compound; space group; measured; functional; computed bandgap energy [eV]
NaFe2O2N; P21; -; hybrid DFT (HSE06); 3.12
Ca2NI; R-3m, #166; -; hybrid DFT (HSE06); 3.37
Tc3Nb3Na2Te6; P3_1, #144; -; r2SCAN+rVV10; 0.11
BeSrF4; Fddd, #70; -; r2SCAN+rVV10; 8.28
Sn3In3Au4; P3m1, #156; -; DFT (r2SCAN); 0.00
NbTeIBr2; P2/c, #13; -; hybrid DFT (HSE06); 1.34
sapphire (Al2O3); -; band gap 8.7 eV (hR10, ceramic, >99% purity); hybrid DFT (HSE06); 8.16
Rb2AgVCl6; C2/m; -; r2SCAN+rVV10; 0.74